Computed values

## β-Si3N4(0001) with 6.0 NH2 and 6.0 NH per nm², band of the wag of NH2 bonded to Hf and Si (mixed with the twist of NH2 bonded to Hf and Si; the higher in wavenumber of 2 such; one mode per cell) at the reacting site after the step N-HfCl2(NH2)* + NH3 → N-HfCl(NH2)2* + HCl (earlier: HfCl4 binds at N-H and loses Cl as HCl, then NH3 replaces the grafted group's Cl with NH2, releasing HCl), 1.5 nm² cell
DFT (PBEsol) results
remark: not checked against measurements; the product may have lower forms; rough, from few k-points
infrared intensity (per cell, summed over both in-plane directions): 310 km/mol

## a-SiO2 terminated by OH at an areal density of 4.1 nm⁻², band of the skeletal bend at CH bonded to two C and Hf (mixed with the skeletal bend at Hf bonded to five C, N and two O; bend of CH bonded to two C and Hf; 2 modes per cell) at the reacting site before the step O-H* + (O)2Hf(C5H5)(NMe2)* → (O)3Hf(C5H5)* + HNMe2 (earlier: HfCp(NMe2)3 binds at O-H and loses NMe2 as HNMe2, then the grafted group loses NMe2 as HNMe2 to another O-H), 1.5 nm² supercell
r2SCAN+rVV10 results
remark: not checked against measurements; one small patch, and a learned potential made the glass
infrared intensity (per cell, field normal to the surface): 0.3 km/mol

## bare α-Al2O3(0001), band of the antisymmetric N-C stretch of CH3 bonded to N (the lower in wavenumber of 2 such; one mode per cell) at the reacting site after the step SiMe2(NMe2)2 → SiMe2(NMe2)* + NMe2*, 1.4 nm² cell
r2SCAN+rVV10 results
remark: not checked against measurements; other bonds also changed, which the equation doesn't show; the product may have lower forms
infrared intensity (per cell, field normal to the surface): 0.0 km/mol

## (2×1) reconstruction of clean Si(001), band of the Si-Si stretch of SiH3 bonded to Si (one mode per cell) at the reacting site after the step Si2H6(g) → Si2H5* + H* (at the two atoms of one dimer (bare Si and bare C)), 2.4 nm² supercell
r2SCAN+rVV10 results
remark: not checked against measurements; the product may have lower forms
infrared intensity (per cell, field normal to the surface): 2.6 km/mol

## bare Ru(0001), band of the antisymmetric Si-Cl stretch of Cl bonded to Ru and Si (one mode per cell) at the reacting site after the step SiCl4 → SiCl3* + Cl*, 1.0 nm² cell
DFT (PBEsol) results
remark: not checked against measurements; the product may have lower forms
infrared intensity (per cell, field normal to the surface): 0.0 km/mol